Calculated properties

According to HSE06, interstitial H near the interface of a-SiO2 on a-InGaZnO4 (interface model 2) (d = 5.0 Å from interface 2 into a-SiO2, bonding: 1 O (q = +1), 1 Si (q = -1)) (remark: one site in one model; this method missed its lab check) has an isotropic 17O hyperfine parameter at the most spin-polarized atom in charge state 0 of -40.3 MHz.